Computed values

| compound | case | functional | remark | O 1s XPS binding energy shift (initial-state approximation) referenced to the mean of all O sites in the defect-free film [eV] | ΔEB(O 1s, initial state) with respect to the same site in the defect-free cell [eV] |
|---|---|---|---|---|---|
| a-InGaZnO (In:Ga:Zn = 2:1:3) | O atom (bonded to 2 Ga and 1 Zn; 2.95 Å from the defect) at interstitial H (charge -1; as H on metal; nearest metals Ga at 1.6 Å, Ga at 2.0 Å, Zn at 2.6 Å, Zn at 3.1 Å and In at 3.3 Å) | r²SCAN | not checked against measurements; a learned potential made the glass; usually not the lowest form at this charge; without the cell's charged background, about 0.2 eV higher per unit of positive charge; with the core hole its sign may differ | 0.27 | 0.21 |
| a-InGaZnO (In:Ga:Zn = 3:1:1) | O atom (bonded to 2 In and 1 Ga; to 3 In and 1 Ga without the defect; 2.89 Å from the defect) at an O vacancy holding one H (charge -1; as H on metal; the missing O was bonded to 2 In and 1 Ga; nearest metals Ga at 1.9 Å, In at 2.2 Å, In at 2.5 Å, In at 3.5 Å and In at 3.7 Å) | r²SCAN | not checked against measurements; a learned potential made the glass; it may ionize in a larger cell; metals trap two of the electrons, and in HSE06 such forms are almost never as stable as charge +1; without the cell's charged background, about 0.2 eV higher per unit of positive charge; with the core hole its sign may differ | -0.04 | 0.04 |
| amorphous InGaZnO4 | O atom (bonded to 2 Ga and 1 Zn; 3.54 Å from the defect) at interstitial H (charge -1; as a hydroxyl; nearest metals Ga at 2.5 Å, Ga at 2.5 Å, Zn at 2.6 Å, Zn at 3.0 Å and In at 3.3 Å) | r²SCAN | not checked against measurements; a learned potential made the glass; it may ionize in a larger cell; metals trap two of the electrons, and in HSE06 such forms are almost never as stable as charge +1; includes a lasting rearrangement of the glass; without the cell's charged background, about 0.2 eV higher per unit of positive charge; with the core hole its sign may differ | 0.07 | -0.36 |
| a-Ga2O3 | O atom (bonded to 3 Ga; 3.11 Å from the defect) at an O vacancy holding one H (charge +1; as H on metal; the missing O was bonded to 3 Ga; nearest metals Ga at 1.7 Å, Ga at 2.0 Å, Ga at 2.0 Å, Ga at 2.9 Å and Ga at 3.1 Å) | r²SCAN | not checked against measurements; a learned potential made the glass; without the cell's charged background, about 0.2 eV higher per unit of positive charge; with the core hole its sign may differ | 0.78 | 0.24 |